Computed values

| Crystal | Space group | System | Theory | Calculated band gap [eV] |
|---|---|---|---|---|
| CH7P7O4 | Pc | at 1.5 GPa | r2SCAN+D3(BJ) | 1.25 |
| orthorhombic CH3Cl3Sn | No. 62 | [001], [010] shear strain component = +3.6% | rVV10 | 3.25 |